First-principles data

Within r²SCAN+rVV10, the reaction Si-O + H2 → Si-H + H-O of one molecule with one Si-O bond in ZrSiO4 in non-crystalline form (lowest among the bonds of this kind examined) (remark: barely checked against measurements; a learned potential made the glass; probably about 0.2 eV too low, to judge by coupled cluster on molecules; the search is unsure in glasses with a metal; the attacked bond doesn't fully break) is found to have an E_TS (vs. free gas + empty glass) of 1.34 eV.